monoclinic hafnium dioxide (P2$_1$/c), Te substitutional on O (TeO), O site in a shell of 4 Hf, mean radius 2.20 Å, charge states +5 and +4 with net moments of 1 μB and 0 μB respectively, the +4 state being metastable; DD-r²SCAN (remark: it has rearranged away from the named sites; one charge is never the lowest (negative U); an unsure charge correction; such values missed their lab check); emission FWHM at 0 K for electron capture in charge state +5 0.47 eV